MACE-MPA-0 (machine-learned potential) gives Ag₄AuCuSn₄ in Pm, no. 6 (+1% biaxial strain in the (001) plane) a strain energy per atom of 0.623 meV per atom and a mean biaxial stress (tension positive) of 0.455 GPa.

HSE gives Ba₂IrPtSb₂ in P6̄m2, no. 187 a bulk modulus K of 67 GPa.

r²SCAN gives As₂O₂S₃Sr₂ in C2/m, no. 12 a ρ of 4.099 g/cm³, a ⟨dNN⟩ of 2.201 Å, a unit-cell parameter a of 12.91 Å, a lattice constant b of 3.785 Å, a unit-cell edge length c of 9.324 Å and a cell angle beta (conventional cell) of 126.3 °.

HSEsol predicts that C₈H₁₀ in Pbca, no. 61 has a theoretical smallest direct gap of 6.988 eV.

GGA-PBEsol predicts that SSc₄Se₅ in C2/m, no. 12 has a near-Fermi-level density of states (DOS, window half-width ≈ 0.2 eV) of 0.156 states/eV per atom.

GGA-PBEsol predicts that Co₂Fe in I4/mcm, no. 140 has a volume per atom of 11.0 Å3/atom.

GGA-PBEsol gives calcium selenide in P6₃/mmc, no. 194 a volume per atom of 25.7 Å3/atom.

PBEsol+DMFT predicts that Co2IrSi2 in P3m1 has a largest persistent d-electron local moment in the paramagnet of 0.663 μB, a maximum equal-time d-shell moment of 1.585 μB and a m*/m_band of 1.395.

PET-OMat-S (machine-learned potential) gives Sc4ZrHg in P4/mmm an E_form of -0.11 eV atom⁻¹.

optB88-vdW predicts that Nb₂O₆Sc in P2₁/c, no. 14 (remark: doubtful: it includes the strain energy of another functional's geometry) has an E_form of -3.20 eV atom⁻¹.

r²SCAN gives AgBrGa₂S₃ in Cm, no. 8 (on the lattice of AgGa2S3I) a Debye temperature from elastic constants of 227.7 K.

r²SCAN gives Ga3AlP3As in Pmm2 an isotropic shear modulus μ (Hill approximation) of 54.20 GPa, a Hill Young's modulus EH of 134.2 GPa, a Poisson's ratio νH in the Hill approximation of 0.238, a Vickers hardness HV from an empirical formula of 8.184 GPa and a longitudinal sound speed in the polycrystalline material of 6.267 km s⁻¹.

SevenNet-l3i5 (machine-learned potential) gives CoCr₈ in I4/mmm, no. 139 a volume per atom of 11.5 Å3/atom.

GGA-PBEsol gives Pd2Co3Ni2 in R3m (-3% biaxial strain in the (11-20) plane) a total magnetic moment per atom of 1.03 μB per atom.

PET-OMAD-S (machine-learned potential) gives TaAu3 in I4/mmm a volume per atom of 16.8 Å3/atom.

r²SCAN predicts that Br₆CaCr in R3̄, no. 148 has a bulk modulus K of 25 GPa.